Calculated properties

* CuBi2S4 (C2/m, no. 12): GGA-PBEsol formation energy -0.30 eV per atom
* Sc3Sn2N4 (R-3m, no. 166): GGA-PBEsol formation energy -0.92 eV per atom
* PuBi (Fm-3m, no. 225): GGA-PBEsol (remark: doubtful) formation energy -0.39 eV per atom; vs lab value: formation enthalpy = -117 kJ/mol (298 K)
* Au2Cu3 (C2/m, no. 12): PET-OMAD-S (machine-learned potential) formation energy -0.04 eV per atom